First-principles data

1. hexagonal MoWO$_4$ in P-6m2, neutral W vacancy, (0001) biaxial strain ε = +2%, 24-atom cell, relative to the pure elements: DFT-LDA (remark: doubtful: it includes the strain energy of another functional's geometry) formation energy E$_f$ 5.50 eV